When a (010) slab of P2Sc3 [Pnma, orthorhombic] (5.6 Å slab) is calculated with WC, the electronic density of states near the Fermi level (within about 0.2 eV) is 1.083 states/eV per atom.